Computed values

Crystal & Symmetry & Case & Theory & Result \\
\hline
BeP2O6 & C2221 & (100) surface, ending in half a plane of O over half a plane of P, 2 O, half a plane of O and Be2P & DFT (r2SCAN) & outward relaxation of surface O atoms relative to the slab center 0.96 Å \\
GdTa₃O₉ & No. 12 & (001) surface, Gd-terminated, with 2 O beneath & DFT (r2SCAN) & outward relaxation of surface Gd atoms relative to the slab center -0.17 Å \\
α-quartz SiO₂ & No. 154 & (011̄1) surface, O-terminated, with Si beneath & DFT (r2SCAN) & outward relaxation of surface O atoms relative to the slab center -0.29 Å \\
PbSnTe2 & P4/mmm & (110) surface, ending in PbSnTe2 over PbSnTe2 & r2SCAN+rVV10 & outward relaxation of surface Sn atoms relative to the slab center -0.25 Å; outward relaxation of surface Pb atoms relative to the slab center -0.14 Å \\
BaPtGe & No. 198 & (100) surface, Ge-terminated, with Ba beneath & DFT (r2SCAN) & outward relaxation of surface Ge atoms relative to the slab center -0.01 Å \\
Ba₄Sr₈Ca & No. 166 & (0001) surface, Ba-terminated, with Sr, Sr, Sr, Ba and Sr beneath & DFT (r2SCAN) & outward relaxation of surface Ba atoms relative to the slab center 0.13 Å \\
Zn₂HfO₄ & No. 12 & (201) surface, terminated by a half layer of O, with a half layer of Hf, a half layer of O and Zn beneath & DFT (r2SCAN) & outward relaxation of surface O atoms relative to the slab center 0.04 Å \\
Ba₂BiInO₆ & No. 225 & (111) surface, terminated by a half layer of Bi, with BaO₃ beneath & DFT (r2SCAN) & outward relaxation of surface Bi atoms relative to the slab center -0.01 Å \\
Ca₃MnFe₂O₈ & No. 4 & (100) surface, terminated by 2 O, with O beneath & r2SCAN+U & outward relaxation of surface O atoms relative to the slab center -0.32 Å \\
Ba₂SiS₄ & No. 62 & (001) surface, Ba-terminated, with 2 S, BaS₂, Si, Si and BaS beneath & r2SCAN+rVV10 & outward relaxation of surface Ba atoms relative to the slab center -0.16 Å \\
Sc2WO6 & P42/mnm & (100) surface, ending in O over 2 O & DFT (r2SCAN) & outward relaxation of surface O atoms relative to the slab center 0.04 Å \\
SmPdAl & No. 62 & (001) surface, Sm-terminated, with Pd beneath & DFT (r2SCAN) & outward relaxation of surface Sm atoms relative to the slab center -0.01 Å \\
C₉H₄FeN₂O₄ & No. 14 & (102̄) surface, OH-terminated, with H beneath & r2SCAN+rVV10 & outward relaxation of surface O atoms relative to the slab center 0.00 Å; outward relaxation of surface H atoms relative to the slab center -0.03 Å \\
Sb3O4Cl & P2/c & (100) surface, ending in half a plane of Cl over Sb & DFT (r2SCAN) & outward relaxation of surface Cl atoms relative to the slab center -0.06 Å \\
MgSc₅N₆ & No. 12 & (110) surface, terminated by a half layer of Sc, with N, Sc, N and Sc beneath & DFT (r2SCAN) & outward relaxation of surface Sc atoms relative to the slab center -0.05 Å \\
Y₆PtS₅ & No. 12 & (101̄) surface, Y₆PtS₅-terminated, with Y₆PtS₅ beneath & DFT (r2SCAN) & outward relaxation of surface S atoms relative to the slab center 0.09 Å; outward relaxation of surface Pt atoms relative to the slab center 0.03 Å \\
Lu₂Si₂O₇ & No. 96 & (100) surface, terminated by O (out of LuSiO₂), with a half layer of O, a half layer of O and LuSiO beneath & DFT (r2SCAN) & outward relaxation of surface O atoms relative to the slab center 0.02 Å \\
BaCa2V2O8 & R-3 & (0001) surface, ending in Ca over 3 O & DFT (r2SCAN) & outward relaxation of surface Ca atoms relative to the slab center -0.31 Å \\
sphalerite (ZnS) & - & (100) surface, terminated by a half layer of Zn, with S beneath & DFT (r2SCAN) & outward relaxation of surface Zn atoms relative to the slab center -1.06 Å \\
Zr₂TiN & No. 71 & (001) surface, Zr-terminated, with TiN beneath & DFT (r2SCAN) & outward relaxation of surface Zr atoms relative to the slab center -0.08 Å \\
Ba₂PtZn₂ & No. 12 & (001) surface, Ba-terminated, with Zn beneath & DFT (r2SCAN) & outward relaxation of surface Ba atoms relative to the slab center 0.03 Å \\
Mn₃Al₅ & No. 139 & (101) surface, terminated by a half layer of Mn, with Al beneath & DFT (r2SCAN) & outward relaxation of surface Mn atoms relative to the slab center -0.19 Å \\
BaMgTe₂O₇ & No. 40 & (010) surface, Ba-terminated, with 2 O beneath & DFT (r2SCAN) & outward relaxation of surface Ba atoms relative to the slab center -0.50 Å \\
Bi2OS2 & Cmc21 & (100) surface, ending in Bi2OS2 over Bi2OS2 & DFT (r2SCAN) & outward relaxation of surface O atoms relative to the slab center -0.09 Å \\
CsGaCl4 & Pnma & (100) surface, ending in Cl over Cs & r2SCAN+rVV10 & outward relaxation of surface Cl atoms relative to the slab center 0.13 Å \\
Zn3V2O8 & Cmce & (130) surface, ending in O (out of ZnO2) over O (out of VO), Zn, half a plane of O, V (out of VO), O, ZnO (out of ZnO2) and O & DFT (r2SCAN) & outward relaxation of surface O atoms relative to the slab center -0.13 Å \\
Ge₃SbSe₆ & No. 11 & (102̄) surface, Se-terminated, with SbSe₂ beneath & r2SCAN+rVV10 & outward relaxation of surface Se atoms relative to the slab center 0.03 Å \\
Ca₂WO₅ & No. 5 & (201̄) surface, Ca-terminated, with O beneath & DFT (r2SCAN) & outward relaxation of surface Ca atoms relative to the slab center -0.53 Å \\
CaGe₂O₅ & No. 55 & (010) surface, terminated by a half layer of Ge₂O₂, with O beneath & DFT (r2SCAN) & outward relaxation of surface Ge atoms relative to the slab center -0.39 Å; outward relaxation of surface O atoms relative to the slab center -0.51 Å \\
BaAl₂Ge₂ & No. 139 & (103) surface, Al-terminated, with Ge beneath & DFT (r2SCAN) & outward relaxation of surface Al atoms relative to the slab center -0.14 Å \\
AgIn₃As₂S₂ & No. 115 & (114) surface, AgIn₃As₂S₂-terminated, with AgIn₃As₂S₂ beneath & r2SCAN+rVV10 & outward relaxation of surface As atoms relative to the slab center 0.30 Å; outward relaxation of surface Ag atoms relative to the slab center -0.60 Å \\
TiCuSi & Pnma & (001) surface, ending in Ti over Si & DFT (r2SCAN) & outward relaxation of surface Ti atoms relative to the slab center -0.12 Å \\